formula & space group & case & functional & calculated smallest direct gap [eV] \\
\hline
In$_3$GaSe$_2$S$_2$ & P3m1 & at 6 GPa & LDA & 0.665 \\
BaSrZrSnO$_6$ & F$\bar{4}$3m & +2% biaxial strain in the (001) plane & LDA & 4.283 \\
HfZr3Se8 & C2/m & - & r2SCAN & 0.586 \\
PbSc$_2$TiO$_6$ & R32 & at 9 GPa & PBE & 1.764 \\